First-principles data

When the silicon–vacancy pair in diamond (C) (charge +1, spin 1/2, about C2h symmetry, nucleus: C with 4 C at 1.53 to 1.54 Å, 4.44 Å from the atom with the most spin, mean of 4 alike) is calculated with HSE06, the smallest-magnitude principal value of the ¹³C hyperfine tensor is 2.15 MHz, the ¹³C hyperfine tensor eigenvalue with the second-largest absolute value is 2.30 MHz, the ¹³C hyperfine tensor eigenvalue with the largest absolute value is 4.81 MHz and the core contribution to A_iso(¹³C) is -0.78 MHz.